HSE06 hybrid DFT gives orthorhombic Ti2Pd2GaSb in No. 25 a density ρ of 7.543 g/cm3 and a mean nearest-neighbor separation of 2.610 Å.
r2SCAN meta-GGA predicts that trigonal RhAgNiAl5 in No. 156 has a density ρ of 5.564 g/cm3, a mean nearest-neighbor separation of 2.489 Å, a unit-cell parameter a of 4.196 Å, a lattice parameter c of 7.914 Å and an average Ni-site bond length (14 nearest neighbors) of 2.774 Å.
r2SCAN meta-GGA gives orthorhombic Mg3GeS2Se2 in No. 65 a density ρ of 3.876 g/cm3, a mean nearest-neighbor separation of 2.675 Å, a unit-cell parameter a of 7.649 Å, a b lattice parameter of 10.76 Å, a lattice parameter c of 3.828 Å and an average Mg-site bond length (6 nearest neighbors) of 2.688 Å.
HSE06+D3 gives C5H5FBrN in P21/m a density ρ of 1.816 g/cm3, a mean nearest-neighbor separation of 1.191 Å, a unit-cell parameter a of 6.629 Å, a b lattice parameter of 6.106 Å, a lattice parameter c of 8.390 Å and a β (conventional cell) of 106.6 deg.
r²SCAN+rVV10 predicts that monoclinic Sn2CuO3 in No. 11 has a density ρ of 5.686 g/cm3, a mean nearest-neighbor separation of 2.041 Å, a unit-cell parameter a of 5.971 Å, a b lattice parameter of 3.941 Å, a lattice parameter c of 8.686 Å and a β (conventional cell) of 94.39 deg.
r2SCAN meta-GGA gives orthorhombic MnFeZn4 in No. 71 a density ρ of 7.567 g/cm3, a mean nearest-neighbor separation of 2.507 Å, a unit-cell parameter a of 4.163 Å, a b lattice parameter of 5.337 Å, a lattice parameter c of 7.355 Å and an average Fe-site bond length (14 nearest neighbors) of 2.753 Å.
r2SCAN meta-GGA gives orthorhombic PbCd2SnSe4 in No. 25 a density ρ of 6.972 g/cm3 and a mean nearest-neighbor separation of 2.858 Å.
r2SCAN meta-GGA gives tetragonal Ru5Mo3 in No. 123 a density ρ of 11.17 g/cm3, a mean nearest-neighbor separation of 2.593 Å, a unit-cell parameter a of 3.156 Å, a lattice parameter c of 11.84 Å and an average Ru-site bond length (8 nearest neighbors) of 2.709 Å.